First-principles data

transition-state theory on optB88-vdW//r²SCAN+rVV10 (no better than guessing on published processes) predicts that the initial uptake of tetrakis(tert-butoxo)hafnium after the inhibitor acetylacetone (enol) (100 Pa; a layer with a one-molecule gap in each cell wherever it stays) on bare Cu(111) versus amorphous Si3N4 with 4.3 NH2 and 4.3 NH per nm² (precursor gas at 10 Pa) (remark: r2SCAN+rVV10 missed its lab check on sticking probabilities; first steps on ideal surfaces, not a film's selectivity; one patch of a glass that a learned potential made; the limits are for a further step that takes 1 s or no time; the slab has a lower form; this approach missed its lab check on selectivity; uptake on Cu(111) may be too high) has a lower limit of log10 of the uptake-rate ratio Cu(111)/Si3N4 at 150 °C of -0.5, a lower limit of log10 of the uptake-rate ratio Cu(111)/Si3N4 at 250 °C of 28.1, a lower limit of log10 of the uptake-rate ratio Cu(111)/Si3N4 at 350 °C of 22.2, an upper bound on log10 of the uptake-rate ratio, Cu(111) to Si3N4, at 150 °C of 36.7, an upper bound on log10 of the uptake-rate ratio, Cu(111) to Si3N4, at 250 °C of 31.1 and an upper bound on log10 of the uptake-rate ratio, Cu(111) to Si3N4, at 350 °C of 26.6.